Computed values

The (010) face of CaNi4Ga (space group Cmmm) (slab: large) was studied in BEEF-vdW, on RPBE's structures, where its adsorption energy of H by BEEF-vdW equals -0.39 eV, its adsorption energy of N by BEEF-vdW equals -0.54 eV and its adsorption energy of H less that of N by BEEF-vdW equals 0.15 eV.

The (001) face of Ta4Ir5Al (space group P2/m) was studied in BEEF-vdW, on RPBE's structures, where its adsorption energy of H by BEEF-vdW equals -0.30 eV, its adsorption energy of OH by BEEF-vdW equals -0.77 eV and its adsorption energy of H less that of OH by BEEF-vdW equals 0.47 eV.

The (100) face of Ti7TaN8 (space group Fm-3m) (slab: large) was studied in BEEF-vdW, on RPBE's structures, where its adsorption energy of H by BEEF-vdW equals -0.28 eV.

Within BEEF-vdW, on RPBE's structures, the (001) surface of Nb10O23 (space group P-1) (slab: large) is found to have an adsorption energy of H by BEEF-vdW of 0.91 eV.

Within BEEF-vdW, on RPBE's structures, the (102) face of Cu3AsSe4 (space group I-42m) is found to have an adsorption energy of H by BEEF-vdW of -0.19 eV, an adsorption energy of CO by BEEF-vdW of -0.55 eV and an adsorption energy of H less that of CO by BEEF-vdW of 0.36 eV.

Within BEEF-vdW, on RPBE's structures, the (11-20) face of Mg2PdAu5Zn2Al2 (space group P-3m1) (slab: large) is found to have an adsorption energy of H by BEEF-vdW of 0.11 eV, an adsorption energy of CO by BEEF-vdW of -0.40 eV and an adsorption energy of H less that of CO by BEEF-vdW of 0.51 eV.

Within BEEF-vdW, on RPBE's structures, the (100) face of Ti2CN (space group Fd-3m) is found to have an adsorption energy of H by BEEF-vdW of 0.12 eV.

The (0001) face of H-phase Ti2CS (slab: large) was studied in BEEF-vdW, on RPBE's structures, where its adsorption energy of H by BEEF-vdW equals -0.80 eV.

The (001) face of HfSiAs (space group P4/nmm) (slab: large) was studied in BEEF-vdW, on RPBE's structures, where its adsorption energy of H by BEEF-vdW equals -0.22 eV.

Within BEEF-vdW, on RPBE's structures, the (10-12) face of ZrAgZn (space group P6_3/mmc) is found to have an adsorption energy of H by BEEF-vdW of -0.24 eV, an adsorption energy of CO by BEEF-vdW of -1.70 eV and an adsorption energy of H less that of CO by BEEF-vdW of 1.46 eV.

The (100) face of Pt6Al3Ge2Si (space group P2_1) was studied in BEEF-vdW, on RPBE's structures, where its adsorption energy of H by BEEF-vdW equals -0.04 eV, its adsorption energy of CO by BEEF-vdW equals -0.95 eV and its adsorption energy of H less that of CO by BEEF-vdW equals 0.91 eV.

The (100) surface of IrBi2 (space group Pa-3) (slab: large) was studied in BEEF-vdW, on RPBE's structures, where its adsorption energy of H by BEEF-vdW equals -0.04 eV, its adsorption energy of S by BEEF-vdW equals -0.15 eV and its adsorption energy of H less that of S by BEEF-vdW equals 0.11 eV.

Within BEEF-vdW, on RPBE's structures, the (100) surface of rutile NbO2 (space group P42/mnm) is found to have an adsorption energy of H by BEEF-vdW of 0.36 eV.

Within BEEF-vdW, on RPBE's structures, the (001) face of Ti3C2N (space group Immm) (slab: large) is found to have an adsorption energy of H by BEEF-vdW of -0.08 eV.

Within BEEF-vdW, on RPBE's structures, the (100) face of Cr5Se8 (space group C2/m) (slab: large) is found to have an adsorption energy of H by BEEF-vdW of -0.33 eV, an adsorption energy of OH by BEEF-vdW of 0.66 eV and an adsorption energy of H less that of OH by BEEF-vdW of -0.99 eV.

The (111) face of NbSi (space group Cmcm) was studied in BEEF-vdW, on RPBE's structures, where its adsorption energy of H by BEEF-vdW equals 0.11 eV.

Within BEEF-vdW, on RPBE's structures, the (001) face of SrIr3Ge3 (space group I4/mmm) (slab: large) is found to have an adsorption energy of H by BEEF-vdW of 0.21 eV, an adsorption energy of CO by BEEF-vdW of -0.13 eV and an adsorption energy of H less that of CO by BEEF-vdW of 0.33 eV.

Within BEEF-vdW, on RPBE's structures, the (111) face of WRh7 (space group Fm-3m) is found to have an adsorption energy of H by BEEF-vdW of -0.46 eV, an adsorption energy of CO by BEEF-vdW of -1.76 eV and an adsorption energy of H less that of CO by BEEF-vdW of 1.30 eV.

The (01-12) face of Ag4ScSn3Te8 (space group R-3m) (slab: large) was studied in BEEF-vdW, on RPBE's structures, where its adsorption energy of H by BEEF-vdW equals 0.37 eV.

The (001) face of ordered Hf0.5Zr0.5Au (space group P4mm) (slab: large) was studied in BEEF-vdW, on RPBE's structures, where its adsorption energy of H by BEEF-vdW equals 0.20 eV, its adsorption energy of OH by BEEF-vdW equals -0.66 eV and its adsorption energy of H less that of OH by BEEF-vdW equals 0.86 eV.

The (112) face of Ti2Al5Ge (space group P-4m2) (slab: large) was studied in BEEF-vdW, on RPBE's structures, where its adsorption energy of H by BEEF-vdW equals -0.43 eV, its adsorption energy of N by BEEF-vdW equals -1.62 eV and its adsorption energy of H less that of N by BEEF-vdW equals 1.19 eV.

Within BEEF-vdW, on RPBE's structures, the (112) surface of ScAu2In (space group Cmcm) (slab: large) is found to have an adsorption energy of H by BEEF-vdW of 0.01 eV, an adsorption energy of S by BEEF-vdW of -1.56 eV and an adsorption energy of H less that of S by BEEF-vdW of 1.58 eV.

The (210) face of Cu3AsTe4 (space group Pmn2_1) (slab: large) was studied in BEEF-vdW, on RPBE's structures, where its adsorption energy of H by BEEF-vdW equals 0.11 eV, its adsorption energy of CO by BEEF-vdW equals -0.56 eV and its adsorption energy of H less that of CO by BEEF-vdW equals 0.67 eV.

Within BEEF-vdW, on RPBE's structures, the (131) face of Mn3Ga2Al (space group Cmmm) is found to have an adsorption energy of H by BEEF-vdW of -0.35 eV, an adsorption energy of S by BEEF-vdW of -1.84 eV and an adsorption energy of H less that of S by BEEF-vdW of 1.49 eV.

Within BEEF-vdW, on RPBE's structures, the (100) face of Ir3PtSn4 (space group P2_1/c) (slab: large) is found to have an adsorption energy of H by BEEF-vdW of -0.34 eV, an adsorption energy of S by BEEF-vdW of -0.44 eV and an adsorption energy of H less that of S by BEEF-vdW of 0.10 eV.

Within BEEF-vdW, on RPBE's structures, the (001) face of Mn9Cu2Al5 (space group P4mm) (slab: large) is found to have an adsorption energy of H by BEEF-vdW of -0.05 eV, an adsorption energy of N by BEEF-vdW of -1.18 eV and an adsorption energy of H less that of N by BEEF-vdW of 1.14 eV.

The (11-1) surface of Ti8ON3 (space group C2/m) was studied in BEEF-vdW, on RPBE's structures, where its adsorption energy of H by BEEF-vdW equals -1.34 eV.

Within BEEF-vdW, on RPBE's structures, the (20-1) surface of WAs2 (space group C2/m) (slab: large) is found to have an adsorption energy of H by BEEF-vdW of -0.07 eV, an adsorption energy of CO by BEEF-vdW of -0.95 eV and an adsorption energy of H less that of CO by BEEF-vdW of 0.88 eV.

Within BEEF-vdW, on RPBE's structures, the (001) face of Hf4Al3Ge5 (space group Pmm2) (slab: large) is found to have an adsorption energy of H by BEEF-vdW of 0.35 eV, an adsorption energy of S by BEEF-vdW of -1.39 eV and an adsorption energy of H less that of S by BEEF-vdW of 1.74 eV.

Within BEEF-vdW, on RPBE's structures, the (001) surface of Zr2AgH3 (space group P4/nmm) is found to have an adsorption energy of H by BEEF-vdW of -0.10 eV, an adsorption energy of N by BEEF-vdW of -0.58 eV and an adsorption energy of H less that of N by BEEF-vdW of 0.48 eV.

Within BEEF-vdW, on RPBE's structures, the (111) face of MnAlSi (space group P4/nmm) (slab: large) is found to have an adsorption energy of H by BEEF-vdW of -0.45 eV, an adsorption energy of S by BEEF-vdW of -1.81 eV and an adsorption energy of H less that of S by BEEF-vdW of 1.36 eV.

Within BEEF-vdW, on RPBE's structures, the (001) face of Nb2AlSiAs2 (space group P-4m2) (slab: large) is found to have an adsorption energy of H by BEEF-vdW of 0.03 eV, an adsorption energy of OH by BEEF-vdW of 0.25 eV and an adsorption energy of H less that of OH by BEEF-vdW of -0.22 eV.